Computed values

Q: What does r²SCAN+rVV10 give for wurtzite ZnO doped with 50% Mg on the cation sites ((0001) film, 0% biaxial strain, one Zn<sub>24</sub>Mg<sub>24</sub>O<sub>48</sub> SQS)?
A: The volume per cation site is 23.44 Å³, the c/a ratio is 1.581, the mean internal parameter u is 0.3853 and the mean in-plane stress (positive if tensile) is 0.0 GPa.

Q: What does DD-r²SCAN give for interstitial H in zinc-blende GeSi (F-43m) (chemically ordered alloy, total spin moment of 0 μ_B in the +1 charge state and 1 μ_B in the 0 charge state, with the 0 state in a metastable geometry) (remark: one charge is never the lowest (negative U); such barriers missed their lab check, and real ones can be far lower)?
A: The Marcus capture barrier (electron capture at charge +1) is 0.28 eV, the classical capture barrier from the configuration-coordinate curves (hole capture at charge 0) is 1.52 eV and the Marcus capture barrier (hole capture at charge 0) is 1.90 eV.

Task: estimate the rev-vdW-DF2 result for CNH adsorbed on the Si-terminated (10-11) surface of hexagonal MoSi<sub>2</sub> (remark: this method missed its lab check).
Answer: formation energy (against CH4(g), NH3(g) and H2(g)) 1.48 eV

Q: What does r²SCAN+rVV10 give for the reaction Si-O + HF → Si-F + H-O of one molecule with one Si-O bond in low-density amorphous SiO<sub>2</sub> network (single typical site: bond length 1.62 Å, Si under attack with 4 O neighbors, departing O with 2 Si neighbors and a bond angle of 125°) (remark: this method missed its lab check on reaction energies; the glass is a bond-switching model; the attacked bond doesn't fully break)?
A: The reaction energy (from the free gas and the empty glass, negative if favourable) is 0.54 eV.

Q: What does GGA-PBEsol give for interstitial N in HfO<sub>4</sub>Zr (Pc) (ordered alloy, at the energy minimum of the migration path) (remark: a rival form or path lies close; not checked against measurements)?
A: The lowest principal value of the elastic dipole (positive if it expands the crystal) (charge -3, Fermi level at the valence band top) is 3.2 eV, the middle principal value of the elastic dipole (positive if it expands the crystal) (charge -3, Fermi level at the valence band top) is 12.0 eV and the highest principal value of the elastic dipole (positive if it expands the crystal) (charge -3, Fermi level at the valence band top) is 24.4 eV.

Q: What does r²SCAN give for a missing oxygen atom near the interface of o-Hf<sub>0.5</sub>Zr<sub>0.5</sub>O<sub>2</sub>(100) on a-SiO<sub>2</sub> (0.3 Å into the orthorhombic Hf0.5Zr0.5O2 from interface 1, total charge +2, reaction: H in the O vacancy + H on a nearby anion → the vacancy + H2) (remark: one path at one site in one model; an end point may not be fully relaxed; the path dips below its end; not checked against measurements)?
A: The reaction energy (final less initial state) is -0.41 eV.

Task: estimate the rev-vdW-DF2 result for one silicon atom incorporated on the aluminum sublattice of NiAl at 4.2 Å below the Al/Ni-terminated (110) face (remark: this method missed its lab check on pure metals).
Answer: substitution energy (Si taken from solid Si, Al returned to solid Al) 0.40 eV

Q: What does HSE give for wurtzite-structure Al<sub>0.75</sub>Sc<sub>0.25</sub>N containing 4.17 at.% zinc and 4.17 at.% zirconium relative to total cations (no applied stress, one SQS realization with cell contents Al<sub>32</sub>Sc<sub>12</sub>Zr<sub>2</sub>Zn<sub>2</sub>N<sub>48</sub>, uniformly poled (one domain)) (remark: the same calculation in r2SCAN+rVV10 missed its lab check)?
A: The piezoelectric constant d33 is 18.1 pm/V, the piezoelectric constant d31 is -6.6 pm/V, the piezoelectric constant d15 is -2.8 pm/V and the piezoelectric constant d33,f of a clamped film (along c) is 10.44 pm/V.

Q: What does r²SCAN-D4//ωB97X-D3(BJ) give for the electron-attachment-induced cleavage of vapor-phase VI<sub>2</sub> into neutral VI and the atomic iodine anion (remark: not checked against measurements)?
A: The thermochemical threshold energy at 0 K is 0.32 eV.

Q: What does LAK + Boltzmann transport with a constant mean free path give for LaMgCu2 (P63/mmc) (r2SCAN structure) (remark: not checked against measurements)?
A: The transverse orbital magnetoresistance Δρ/ρ (averaged over three axes, with field times mean free path at 100 T nm) is 1.2 %, the transverse orbital magnetoresistance Δρ/ρ (averaged over three axes, with field times mean free path at 1000 T nm) is 31 %, the longitudinal orbital magnetoresistance Δρ/ρ (averaged over three axes, with field times mean free path at 100 T nm) is 0.55 % and the longitudinal orbital magnetoresistance Δρ/ρ (averaged over three axes, with field times mean free path at 1000 T nm) is 13 %.

Task: estimate the DFT-LDA result for perovskite BaTiO3 ((001) film at +1% biaxial strain, space group Amm2, pseudocubic axes a ≤ b) (remark: not checked against measurements; the cell is polar, so this may be a frozen ferroelectric's response).
Answer: ionic polarization from formal charges 20.9 μC/cm²

Q: What does r²SCAN+rVV10 give for the removal of one surface atom as CF3(g) on initially bare diamond(100), with symmetric dimers (2×1), after adsorbing 19.8 F per nm² (1.01 nm² cell) (remark: not checked against measurements; a rebuilt layer, which a real surface needn't reach; an upper bound; r2SCAN+rVV10's magnetism here may be an artefact; this coverage is unstable against its neighbours, or a lower structure was missed)?
A: The removal energy (at the easiest site found, with any ligands taken from the surface) is 1.13 eV.